Calculated properties

With PBE0-D3(BJ), we obtain for gaseous Cu(acac)(CNMe) (CNMe: methyl isocyanide, acac: acetylacetonato) a dipole moment of 4.55 D, a HOMO energy level of -5.73 eV, a calculated H-L gap of 5.19 eV, a zero-point vibrational energy of 419.8 kJ mol⁻¹, a S°_298 of 489 J/(mol K) and a strongest infrared absorption peak, harmonic wavenumber of 2293 cm-1.